Calculated properties

compound, space group, system, method, remark, electron work function [eV]
Ni2In3, -, "(0001)-cut slab, about 10 Å thick, with Al for the outermost In", DFT (LDA), -, 4.53
cubic NbMn2Al (110) surface, Fm-3m, 4.2 Å film, DFT-PBE, -, 4.34
BaSi, Cmcm, "(100) surface, 9.9 Å film", revPBE+D3(BJ), -, 2.62
GeSSe, -, "I dopant on a Se site in a sheet, 1 in 12", revPBE+D3, doubtful, 5.58